compound  space group  case  theory  result
PdTe2  P-3m1  -  SCAN+rVV10  DOS within ~0.2 eV of E_F 0.467 states/eV per atom; average v_F 7.129 10⁵ m/s
ZnPdPtZr  I-4m2  -  BLYP  DOS within ~0.2 eV of E_F 0.603 states/eV per atom; average v_F 2.732 10⁵ m/s
HfGe2  Cmcm  -1.5% biaxial strain in the (001) plane  r2SCAN+D3(BJ)-ATM  DOS within ~0.2 eV of E_F 0.243 states/eV per atom; E_strain 5.670 meV per atom; mean in-plane stress σ_∥ (positive = tensile) -3.505 GPa
IrAl6Si2  P-62m  -  HISS  DOS within ~0.2 eV of E_F 0.147 states/eV per atom
Pb3SiGe4  R3m  on the lattice of Sn3SiGe4  PBEsol  DOS within ~0.2 eV of E_F 0.268 states/eV per atom
Hf4ZnC2P  P-6m2  -  HSE06  DOS within ~0.2 eV of E_F 0.347 states/eV per atom
TaSi2C3  P3m1  uniaxial strain ε = +2% along [0001]  PBEsol  DOS within ~0.2 eV of E_F 0.431 states/eV per atom; E_strain 5.729 meV per atom; uniaxial stress (tension positive) 7.776 GPa
Cr2HfN  P4/nmm  lattice parameters set to HfV2N values  HSE06  DOS within ~0.2 eV of E_F 0.423 states/eV per atom
GaHf2N  P63/mmc  uniaxial strain ε = +1% along [1-100]  PBEsol  DOS within ~0.2 eV of E_F 0.296 states/eV per atom; E_strain 1.182 meV per atom; uniaxial stress (tension positive) 2.523 GPa
Mo3Cr  Pm-3n  -  PBEsol+SOC  DOS within ~0.2 eV of E_F 0.654 states/eV per atom
AlPtRuTi  P4mm  -  LDA  DOS within ~0.2 eV of E_F 0.513 states/eV per atom; average v_F 3.051 10⁵ m/s
Ag5ZrO3  P31m  -  optB88-vdW+SOC  DOS within ~0.2 eV of E_F 0.154 states/eV per atom
RuW3  Pm-3m  -  r2SCAN  DOS within ~0.2 eV of E_F 0.912 states/eV per atom; average v_F 6.025 10⁵ m/s; free-carrier plasma energy averaged over all directions 8.079 eV; bulk resistivity × MFP, directional mean 5.197 10⁻¹⁶ Ω m²
In4GaP3Bi2  Imm2  -  WC  DOS within ~0.2 eV of E_F 0.086 states/eV per atom
Ag3Pt4  I4/mmm  -  r2SCAN+SOC  DOS within ~0.2 eV of E_F 0.720 states/eV per atom
Pd2LaSrP2  P-3m1  -  r2SCAN  DOS within ~0.2 eV of E_F 0.228 states/eV per atom